Computed values

Within HSE06, a Si dangling bond (backed by two Si and one Ge) with added OH near the interface of SiO2 on Si0.5Ge0.5(001) strained to Si (0.8 Å into the Si0.5Ge0.5 from interface 2) (remark: one site in one model; the site was built around H, so may be tight; a lower structure may be missing; its depth differs with its charge; not checked against measurements) is found to have a ΔE_pass vs. O2 and H2 molecules, Fermi level at the Si0.5Ge0.5 midgap (exothermic < 0) of -4.05 eV and a reaction energy for defect + H2O → passivated defect + 1/2 H2 (negative if exothermic), Fermi level at midgap of Si0.5Ge0.5 of -1.43 eV.